Simulation summary

Task: estimate the r2SCAN result for In2Cu5Ni [P4/mmm, No. 123].
Answer: resistivity–mean free path product along the worst axis 8.74 ×10⁻¹⁶ Ω m²